Simulation summary

[HSE06 (relaxed in HSE06)] oxygen interstitial (O_i) in amorphous InGaZnO4, incorporated as peroxide when the defect charge is 0, one O forming bonds of 1.95 and 2.16 Å to Ga, the other of 1.99 Å to Zn and 2.03 Å to Ga (remark: a learned potential made the glass; not checked against measurements, and a related check on crystals missed; one site in one model; includes a lasting rearrangement of the glass): (0/−1) acceptor level below the conduction band = -0.16 eV, (−1/−2) double acceptor level below the conduction band = 1.28 eV, (0/−2) transition level above the valence band = 2.17 eV, (0/−1) acceptor level above the valence band = 2.89 eV, (−1/−2) double acceptor level above the valence band = 1.45 eV